PBE0-D4//rev-vdW-DF2 gives solid Ge3NH9 (SMILES [GeH3][N]([GeH3])[GeH3]) (molecular crystal, space group P-1, 2 formula units per primitive cell, hypothetical packing copied from the Si analogue) (remark: the same calculation in rev-vdW-DF2 missed its lab check on differences between like compounds) a static sublimation energy (no vibrations) of 64.1 kJ/mol, a sublimation enthalpy at 298 K of 58.7 kJ/mol and a D4 dispersion part of the static sublimation energy of 66.0 kJ/mol. optB88-vdW//rev-vdW-DF2 gives Mo((CH3)3CN)2(N(CH3)2)2 adsorbed on Mo/N-terminated β-Mo2N(001) (remark: the same calculation in rev-vdW-DF2 missed its lab check) an adsorption energy (negative if bound) of -5.58 eV and a formation energy (against Mo(s), CH4(g), NH3(g) and H2(g)) of 4.54 eV. ωB97X-D3(BJ) predicts that gaseous Ru(C2Me2)(CO)3⁻ (doublet, anion of: (2-butyne)tricarbonylruthenium) has a zero-point energy of 2.983 eV. ωB97X-D3(BJ) predicts that gaseous GeH2(OMe2)⁺ (doublet, cation of: (dimethyl ether)dihydridogermanium) has a Hirshfeld charge on the Ge atom of 0.51 e, a Hirshfeld charge on each lone H on the central Ge of 0.00 e, a Hirshfeld charge on the dimethyl ether ligand of 0.49 e, a Hirshfeld spin population on the Ge atom of 0.76, a Hirshfeld spin population on each lone H on the central Ge of 0.08 and a Hirshfeld spin population on the dimethyl ether ligand of 0.07. ωB97M-V/SMD//B3LYP-D4 gives the oxidative attack of HO2⁻ on the Si–Si bond of the Si(SiH3)F2–SiH3 cluster model of Si in water (3 further explicit waters, etchant at 1 mol/L, multistep oxidation) (remark: this method missed its lab check) a Gibbs energy of the fourth transition state relative to the separated reactants (Si-O forms, Si-Si breaks, O-O breaks and H transfer, 25 °C) of -18.5 kJ/mol and a Gibbs energy of the product complex relative to the separated reactants (25 °C) of -597.1 kJ/mol. PBEsol + Boltzmann transport gives H adatom on fcc Cu(100), one per surface cell (102 Å² surface cell) (remark: the same calculation in r2SCAN missed its lab check) a diffuseness 1 - p of electron scattering (share of drift momentum lost, 0 if specular) of 0.183, an added resistivity times thickness per surface of a thick film of 2.10 μΩ cm nm, a diffuse-scattering cross-section per defect of 18.1 Å² and a rise in resistivity times thickness over the clean surface's, scaled to one defect per nm² of 2.07 μΩ cm nm. HSE06-D3(BJ)//r²SCAN+rVV10 gives the reaction N-H* + MoCp2H2 → N-MoH(C5H5)2* + H2 (MoCp2H2 = bis(cyclopentadienyl)dihydridomolybdenum) on amorphous Si3N4 with 4.3 NH2 and 4.3 NH per nm² (1.16 nm² cell) (remark: not checked against measurements; its edge-sharing tetrahedra may be unusually reactive; one patch of a glass that a learned potential made; the slab has a lower form) a reaction energy (from the separated reactants to the adsorbed products) of -0.02 eV, a reaction energy (from the separated reactants to the separated products) of 0.12 eV, a reaction energy (from the separated reactants to the separated products, with the surface annealed) of -0.06 eV and a desorption energy of the gaseous product of 0.14 eV. r²SCAN+rVV10 gives the reaction O-H* + MoOCl4 → O-MoOCl3* + HCl at a full inhibitor layer of bis(dimethylamino)dimethylsilane (bound by SiMe2(NMe2)2 + H* → SiC4H12N* + C2H7N; 2.1 per nm²), less one molecule per cell, on amorphous SiO2 with 4.1 OH per nm² (1.45 nm² cell) (remark: not checked against measurements; one patch of a glass that a learned potential made; the reference layer relaxed to a lower form; the slab has a lower form) a transition-state energy (relative to the separated reactants) of 0.14 eV, a shift of the transition-state energy by the inhibitor (inhibited less uninhibited surface, each at its best site) of 0.58 eV, a reaction energy (from the separated reactants to the adsorbed products) of -0.39 eV and a reaction energy (from the separated reactants to the separated products) of 0.02 eV. r²SCAN + SOC predicts that 1T-TiSe2 (P-3m1) (r2SCAN structure) (remark: without dispersion, so weakly bound layers or chains may lie too far apart; it has a gap, or nearly one, in some functional, so may be no metal; the lattice has imaginary phonons at 295 K in one or more functionals) has a ballistic conductance per area (across the (0001) plane) of 0.0320 ×10¹⁵ S/m², a ballistic conductance per area (across the (10-10) plane) of 0.0990 ×10¹⁵ S/m², a ballistic conductance per area (across the (11-20) plane) of 0.100 ×10¹⁵ S/m² and a ballistic conductance per area (across the (10-11) plane) of 0.0915 ×10¹⁵ S/m². r²SCAN+rVV10//rev-vdW-DF2 predicts that RuH(PF2)2(PF3)2(ads) on Ru(0001) (remark: the same calculation in rev-vdW-DF2 missed its lab check; a bond is so stretched that an adsorbate may be little more than its pieces; some starts fell apart, so it may be short-lived) has a formation energy (against Ru(s), HF(g), PH3(g) and H2(g)) of -12.45 eV. r²SCAN+rVV10 gives the etch step (*Si)2(*SiH)SiF + HF(g) + NH3(g) → (*Si)(*SiH)SiF2 + *SiH + NH3(g) (HF breaking the Si-Si back bond, with NH3 as the proton's relay) on Si(100)-(2×1) surface with every surface dimer terminated by one H per atom (1.18 nm² cell) a length of the new Si-F bond in the product of 1.60 Å and a length of the new Si-H bond in the product of 1.49 Å. B2GP-PLYP-D3(BJ)//ωB97X-D3(BJ) predicts that the gas-phase ion-pair formation e⁻ + IrCp(PH3) → Ir(PH3)⁺ + Cp⁻ + e⁻ (remark: not checked against measurements) has a thermochemical threshold energy at 0 K of 8.95 eV. ωB97M-V without VV10//ωB97X-D3(BJ) gives gaseous Zr(NMe2)4 (name: tetrakis(dimethylamido)zirconium (TDMAZ)) a dipole moment of 0.01 D. r²SCAN+rVV10 predicts that Al_1 on monolayer MoS2 (remark: may depend on the cell and k-mesh) has a distance to the nearest S atom (at its lowest site) of 2.56 Å, a height above the clean surface's outermost atom (at its lowest site) of 1.77 Å, a Bader charge (at its lowest site) of 1.02 e and a magnitude of its Hirshfeld spin moment (at its lowest site) of 0.00 μB. LAK + Landauer transport gives P substituting for Al at the Σ3 (111)[1-10] symmetric tilt grain boundary in CsCl-type RuAl (1.62 solute atoms per nm²) (remark: the same calculation in r2SCAN missed its lab check on pure metals' clean boundaries; may not be converged) a specific resistance added to the clean boundary's of -0.16 fΩ m², a specific resistance of 1.37 fΩ m², a mean electron reflection probability of 65.5 % and a Landauer conductance per area of 0.4776 ×10¹⁵ S/m². HSE06 on r²SCAN+rVV10 geometries predicts that a SrTiO3/CaTiO3 superlattice (perovskite structure, (001) orientation) (1 and 1 cation planes in turn, stress-free, space group Pmc21) (remark: not checked against measurements) has a calculated band gap of 3.87 eV. PBEsol + non-self-consistent spin-orbit coupling on rescaled r²SCAN geometries gives a freestanding nanowire (growth direction [110], diameter 0.65 nm) of TaP (No. 109) (10 atoms per repeat, as Ta5P5, 300 K, current along the wire) (remark: not checked against measurements; partly reconstructed from the ideal cut) a ballistic conductance of 3.32 G₀, a ballistic conductance per cross-sectional area of 0.777 ×10¹⁵ S/m², a ratio to the bulk's ballistic conductance per area of 20.4 and a ratio to the bulk's conductivity (at the same constant relaxation time) of 22.4. HSE06 on r²SCAN geometries predicts that an O atom (bonded to 3 In; 3.43 Å from the defect) at an O vacancy holding one H (charge -1; as H on metal; the missing O was bonded to 3 In and 1 Zn; nearest metals Zn at 1.6 Å, In at 2.0 Å, In at 2.3 Å, In at 2.5 Å and Ga at 3.6 Å) in amorphous InGaZnO4 (remark: such values missed their lab check; a learned potential made the glass; metals trap two of the electrons, and in HSE06 such forms are almost never as stable as charge +1) has a quadrupole coupling C_Q of ¹⁷O of 5.16 MHz. CCSD(T)//PBE0-D3(BJ) predicts that the gas-phase reaction Al(CH3CH(CH3)O)(CH3)2 → Al(CH3)2 + CH3CH(CH3)O (remark: not checked against measurements) has a reaction enthalpy at 298 K of 501.3 kJ/mol. rev-vdW-DF2 with spin-orbit coupling gives MoTe2 (H phase, 3 layers, stacking: AbA CaC AbA) (sites lettered from the bottom, anions in capitals) (remark: not checked against measurements) a share of the conduction band minimum on layer 2 from the bottom of 56 % and a share of the conduction band minimum on layer 3 from the bottom of 22 %. RPBE ΔSCF on r²SCAN+rVV10 geometries predicts that a C atom (bonded to H and 2 O, and to Mo of the surface) of intact adsorbed HCOOH on clean Mo(110) (coverage 0.89 per nm²) has a core-level C 1s binding energy (from the Fermi level, calibrated to one measured line) of 286.15 eV. PBEsol on r²SCAN+rVV10 geometries gives an isolated slab with 6 metal-atom layers built from bulk P21/c Hf0.5Zr0.5O2 in the (010) orientation (Hf and Zr in alternate planes, with 1 × (O replaced by NH) on each face per 27 Å² cell) (remark: not checked against measurements) a surface energy (mean of both faces, relative to the crystal and free NH3 and H2O at 0 K) of 2.05 J/m², an energy relative to the bulk monoclinic (P21/c) phase and free NH3 and H2O at 0 K of 565.8 meV per cation and an energy change from the bare film (per O replaced by NH, taking up NH3 and giving off H2O, negative if favorable) of 1.080 eV. r²SCAN-D4//PBE0-D3(BJ) predicts that the gas-phase reaction SnH2(PH3) → SnH2 + PH3 (remark: not checked against measurements) has a bond dissociation enthalpy at 298 K of 75.3 kJ/mol. r²SCAN+rVV10 gives wurtzite GaN with La on 8.33% of the cation sites ((0001) film at -1% biaxial strain, one quasi-random Ga44La4N48 cell) (remark: not checked against measurements) a static permittivity perpendicular to c (at fixed strain) of 10.88 and a static permittivity along c (at fixed strain) of 12.30. ωB97M-V/C-PCM//B3LYP-D4 gives HF-mediated Si–N bond cleavage in the Si(NH2)(OH)2-N(SiH3)2 cluster model of SiN_x in water (3 further explicit waters, etchant at 1 mol/L, associative path) (remark: this method missed its lab check; in ωB97M-V/SMD it lies below a neighboring minimum, so is no barrier from that side) a Gibbs energy of the second transition state relative to the separated reactants (H transfer, 25 °C) of 40.1 kJ/mol and a Gibbs energy of the third transition state relative to the separated reactants (2 H transfers, 25 °C) of 43.5 kJ/mol. r2SCAN predicts that LiCu2Ge (No. 225) (remark: not checked against measurements) has a share of the projected density of states at the Fermi level (Li s orbitals) of 1 %, a share of the projected density of states at the Fermi level (Li p orbitals) of 2 %, a share of the projected density of states at the Fermi level (Cu s orbitals) of 7 %, a share of the projected density of states at the Fermi level (Cu p orbitals) of 8 %, a share of the projected density of states at the Fermi level (Cu d orbitals) of 27 % and a share of the projected density of states at the Fermi level (Ge s orbitals) of 4 %. LDA predicts that Ba-doped polar orthorhombic ZrO2 (Pca2₁) with Ba on 6.25% of cation sites and charge-compensating vacancies on 3.12% of O sites ((111) film at -2% biaxial strain, one quasi-random Zr30Ba2O62 cell, single domain, axis 1 the long one and 3 along the polarization as counted from fluorite) (remark: not checked against measurements) has an elastic constant C44 of 85 GPa, an elastic constant C55 of 86 GPa and an elastic constant C66 of 107 GPa. HSE06 at r²SCAN's lattice gives Cl on O's site next to interstitial H in monoclinic ZrO2 (P21/c) (charge 0, at a 3-fold site of O, C1 symmetry) a bond length H-Zr (the shortest at the defect, 72-site cell, one k-point) of 1.956 Å. LDA + Kubo-Greenwood on PBEsol geometries predicts that randomly placed W atoms on Hf sites in HfN (Fm-3m) (2.9 per 100 lattice sites, or 6% of the Hf sites, atoms at rest, averaged over directions) (remark: not checked against measurements) has a residual resistivity of 21.0 μΩ cm and a residual resistivity per defect concentration of 7.3 μΩ cm per % of sites. transition-state theory on r²SCAN+rVV10 predicts that the reaction Mo(NtBu)2(NMe2)2 → Mo(NtBu)(NMe2)2* + NtBu* (Mo(NtBu)2(NMe2)2 = bis(tert-butylimido)bis(dimethylamido)molybdenum) at a full inhibitor layer of trimethoxy(propyl)silane (bound by Si(nPr)(OMe)3 → SiC5H13O2* + CH2O* + ½ H2; 2.0 per nm²), less one molecule per cell, on clean W(110) (1.48 nm² cell, gas at 10 Pa) (remark: not checked against measurements; a higher saddle may lie on the way; the reference layer relaxed to a lower form; with estimated vibrations) has a log10 of the prefactor of the reaction from the adsorbed state in s⁻¹ (250 °C) of 13.0 and a log10 of the rate constant of the reaction from the adsorbed state in s⁻¹ (250 °C) of -4.6. rev-vdW-DF2 predicts that W in place of one Si atom 4.5 Å below the Si-terminated hexagonal MoSi2(10-11) surface has a height of W above the clean surface's top atoms of -4.54 Å, a displacement of W from the lattice site of 0.07 Å, a distance from W to the nearest Mo of 2.61 Å, a distance from W to the nearest Si of 2.64 Å, a Bader charge of W of 0.26 e and a largest displacement of a host atom of 0.10 Å. rev-vdW-DF2 gives L10 PtZn (No. 123) (remark: not checked against measurements) a harmonic free energy of formation at 200 °C of -0.542 eV/atom, a harmonic free energy of formation at 300 °C of -0.538 eV/atom and a harmonic free energy of formation at 400 °C of -0.534 eV/atom.